With r2SCAN + SOC, we obtain for tetragonal BaAu2Se2 (I41/amd, no. 141) a S_undoped(900 K) with DOS scattering of -785 μV/K.
Calculations on rhombohedral Sr2NBr (R-3m, no. 166) (temp. 600 K) with r²SCAN yield a cubic anharmonicity of the forces at classical thermal amplitudes as a percentage of the harmonic term of 24, a Γ_4ph as a percentage of Γ_total for heat-carrying phonons of 18 and a 100 × κC/(κP + κC) of 11.
Calculations on CaAl2Ge2O8 (P-3) with r²SCAN yield an E_above_hull of 42 meV atom⁻¹, an atomisation energy per atom of 5.72 eV atom⁻¹ and a ρ of 3.43 g cm⁻³.
With r2SCAN+rVV10, we obtain for Cu2InGaTe2Se2 (C2) a formation energy per atom of -0.41 eV atom⁻¹.
Calculations on holes in Ba2GaSnAs (P21/m) with r2SCAN + SOC (remark: The undoped crystal's own electrons and holes change the coefficient by 10 μV/K or more up to 10¹⁹ per cm³ at 300 K, up to 10²⁰ at 600 K and up to 10²⁰ at 900 K, and the second set's often at heavier doping and lower temperature too. Those values hang on the gap, and on giving electrons and holes the same relaxation time. r2SCAN usually makes a gap too narrow. HSE06 gives these bands a gap of 0.22 eV) yield a maximum PF/τ at room temperature of 4.2 ×10¹⁰ W/(m K² s), a maximum PF/τ at 600 K of 9.5 ×10¹⁰ W/(m K² s) and a maximum PF/τ at 900 K of 10 ×10¹⁰ W/(m K² s).
With r2SCAN + SOC, we obtain for electrons as charge carriers in orthorhombic Ba2YGeS5 (Cmc21, no. 36) (remark: The undoped crystal's own electrons and holes change the coefficient by 10 μV/K or more up to 10²⁰ per cm³ at 300 K, up to 10²¹ at 600 K and up to 10²¹ at 900 K, and the second set's often at heavier doping and lower temperature too. Those values, of which some even have their sign reversed, hang on the overlap, and on giving electrons and holes the same relaxation time. r2SCAN can close a real gap. HSE06 gives these bands no gap) a 900 K Seebeck coefficient when doped to 1e+18 carriers per cubic centimeter of 0 μV/K, a 900 K Seebeck coefficient when doped to 1e+19 carriers per cubic centimeter of 0 μV/K, a 900 K Seebeck coefficient when doped to 1e+20 carriers per cubic centimeter of 1 μV/K and a 900 K Seebeck coefficient when doped to 1e+21 carriers per cubic centimeter of 5 μV/K.
With r2SCAN + SOC, we obtain for electrons as charge carriers in trigonal Tm2O2(CN2) (P-3m1, no. 164) a highest power factor normalised by the relaxation time at 600 K with a Seebeck coefficient of magnitude no less than 100 microvolts per K of 11 ×10¹⁰ W/(m K² s) and a highest power factor normalised by the relaxation time at 900 K with a Seebeck coefficient of magnitude no less than 100 microvolts per K of 24 ×10¹⁰ W/(m K² s).
Calculations on cubic AlCr5S8 (F-43m, no. 216) with r²SCAN yield a magnetization M of 1.21 μB per atom.
With r2SCAN+rVV10 and HSE06, we obtain for tetragonal NpCl4 (I41/amd, no. 141) a position of the strongest infrared absorption band of 220 cm⁻¹, an intensity of the strongest IR band of 661 km/mol, an infrared intensity sum of 1369 km/mol and a highest LO frequency of the IR-active modes of 301 cm⁻¹.
With r²SCAN, we obtain for tetragonal AgCuAl2Se4 (I-42m, no. 121) (temp. 300 K) a κL along a of 2.6 W/(m K), a phonon thermal conductivity along b of 2.6 W/(m K) and a κL,c of 1.7 W/(m K).
Calculations on trigonal TiTaN (P3m1, no. 156) with PBEsol + SOC yield an electron-phonon coupling strength of 0.20, a proportion of the total e-ph coupling strength λ carried by the three lowest-lying branches of 46 %, a critical temperature for superconductivity of 0.00 K, an anisotropic Tc of 0.00 K, a renormalized Sommerfeld coefficient γ0(1 + λep) of 2.2 mJ/(K² mol of formula units) and a density of states at the Fermi level for both spins of 0.26 per eV per atom.
Calculations on hexagonal LiBC (P63/mmc, no. 194) (temp. 600 K) with r²SCAN yield a cubic anharmonicity of the forces at classical thermal amplitudes as a percentage of the harmonic term of 14, a Γ_4ph as a percentage of Γ_total for heat-carrying phonons of 17 and a 100 × κC/(κP + κC) of 1.